Computed values

* WHfS2Te2 (space group P-6m2, hexagonal), under biaxial strain of -1% in the (0001) plane: revPBE computed bandgap energy 0.00 eV
* wurtzite MgSe: HSE06 computed bandgap energy 3.66 eV; vs observed: MgSe (zincblende, F-43m): band gap 4.0 eV
* Ba3ZrSn2O9 (space group P-3m1): PBE computed bandgap energy 2.61 eV
* ordered Ba0.5Ca0.5F2 (space group R-3m, rhombohedral): PBEsol computed bandgap energy 6.37 eV
* MoSeTe (space group Amm2): HSE06@PBE computed bandgap energy 1.09 eV
* FeCo2Ni3 (space group C2/m, monoclinic), under 10 GPa: PBEsol computed bandgap energy 0.00 eV
* GaGe2SbSe5 (space group P3m1): rev-vdW-DF2 (remark: doubtful: the gap is so narrow that the bands may be crossed or inverted) computed bandgap energy 0.04 eV
* zinc-blende GaAs (space group F-43m), +4.5% shear strain between [110] and [001]: HSE06@PBE computed bandgap energy 1.01 eV; vs observed: unstrained GaAs (sphalerite, F-43m): band gap 1.42 eV (298 K)
* Ga5Al3P4As4 (space group Cm): HSE06 computed bandgap energy 2.03 eV
* Pt2TlS3 (space group P-3m1), -1.5% biaxial strain in the (0001) plane: HSE06@PBE computed bandgap energy 1.81 eV
* Zn4SSe2Te (space group Pm): LAK computed bandgap energy 1.89 eV
* ordered Mg0.5Cd0.5S (space group R-3m, rhombohedral), under biaxial strain of -1.5% in the (0001) plane: PBE computed bandgap energy 1.32 eV
* rutile TiO2 (space group P42/mnm), +4.5% shear strain between [001] and [100]: PBEsol computed bandgap energy 1.81 eV; vs observed: unstrained TiO2 (rutile, P42/mnm): band gap 3.0 eV (bulk)
* YLuSi2O7 (space group C2/m): HSE06 (remark: doubtful) computed bandgap energy 4.76 eV
* Mg2AsBr (space group R3m, rhombohedral): LDA computed bandgap energy 0.00 eV
* LaIr3Si2 (space group P6/mmm, hexagonal), under biaxial strain of -1% in the (0001) plane: r²SCAN computed bandgap energy 0.00 eV